DFT results

Crystal	Method	Remark	Segregation energy referenced to the identical defect in bulk RuAl (negative values favor segregation) [eV]
interstitial N hopping along the Σ5 (210)[001] symmetric tilt grain boundary in RuAl with the CsCl structure	DFT (PBEsol)	not checked against measurements	-0.16